r²SCAN+rVV10 run on Y-substituted AlN in the layered hexagonal phase, kept flat, with Y at 16.7% cation-site occupancy, clamped to the wurtzite phase's (0001) plane at +3% biaxial strain, one quasi-random Al40Y8N48 cell (remark: the same calculation in HSE06 missed its lab check) finished: theoretical band gap (counting any defect levels) = 2.47 eV
r2SCAN run on N_O in amorphous In-Ga-Zn-O (In:Ga:Zn = 10:1:1), charge +1, as N bonded to an O, with O bonded to In at 2.08 Å, In at 2.59 Å, and N bonded to In at 2.09 Å, In at 2.11 Å, In at 2.28 Å (remark: a learned potential made the glass) finished: d(O–N) = 1.459 Å, highest harmonic wavenumber of the defect with the host atoms frozen = 849 cm-1, net atomic charge of that O from Bader analysis = -0.85 e, net atomic charge of that N from Bader analysis = -0.80 e